DFT results

HSE06+D3 gives Cs3SbSe4 (#62) a volume of 37.9 Å³/atom.
r2SCAN+rVV10 predicts that Sr4PdSe3 (#187) has a volume of 30.1 Å³/atom.